cubic InP [F4̄3m, No. 216], P-site N at the 90° In-core Shockley partial, Burgers vector 1/6⟨112⟩, line along ⟨110⟩, glide plane (111), core structure: glide set, with the double-period reconstruction, one defect per 16.7 Å of line by dielectric-dependent r2SCAN hybrid on r2SCAN geometries (remark: the same calculation in r2SCAN missed its lab check in Si) => binding energy to the dislocation (positive if they attract, charge 0) 0.46 eV
BAs [F-43m], P on B's site at the B core of the 30° Shockley partial, Burgers vector 1/6⟨112⟩, line along ⟨110⟩, glide plane (111), core structure: glide set, with its core atoms paired along the line, one defect per 13.5 Å of line by r²SCAN (remark: this method missed its lab check in Si) => binding energy to the dislocation (positive if they attract, charge 0) 1.71 eV
cubic GaAs [F4̄3m, No. 216], interstitial O at the As core of the 60° perfect dislocation, Burgers vector 1/2⟨110⟩, line along ⟨110⟩, glide plane (111), core structure: glide set, with a 5/7 ring and a single period, one defect per 16.0 Å of line by r²SCAN (remark: this method missed its lab check in Si) => binding energy to the dislocation (positive if they attract, Fermi level 0.16 eV above the valence band) 1.62 eV, binding energy to the dislocation (positive if they attract, Fermi level 0.72 eV above the valence band) 1.06 eV
hexagonal SiC [P6₃mc, No. 186], He_i at the 90° Si-core Shockley partial in the basal plane, 4H polytype, Burgers vector 1/3⟨1-100⟩, line along ⟨11-20⟩, glide plane (0001), core structure: glide set, with the single-period reconstruction, one defect per 12.3 Å of line by dielectric-dependent r2SCAN hybrid on r2SCAN geometries (remark: the same calculation in r2SCAN missed its lab check in Si; the clean core has a lower form, which was corrected for) => binding energy to the dislocation (positive if they attract, charge 0) 0.61 eV